DFT results

In experiments on MnPt3 (Pm-3m), the ordered moment is 3.6 μB (for Mn) and the saturation magnetisation is 0.5 T (AuCu3 type, 293 K).
Q: What does r2SCAN meta-GGA give for Cu3Au-type MnPt3?
A: The largest site-resolved magnetic moment is 4.06 μ_B, the volume magnetization μ_0M is 0.89 T, the absolute DOS spin polarization at E_F is 22 % and the energy of the lowest non-ferromagnetic order relative to the ferromagnetic state is 29 meV per magnetic atom.

When EuTe (Fm-3m) is measured, the ordered moment is 6.94 μB (NaCl type, for Eu, extrapolated to 0 K).
Task: estimate the DFT (PBE) result for rock-salt EuTe.
Answer: largest site-resolved magnetic moment 6.85 μ_B, volume magnetization μ_0M 1.17 T, absolute DOS spin polarization at E_F 92 % and energy of the lowest non-ferromagnetic order relative to the ferromagnetic state 11 meV per magnetic atom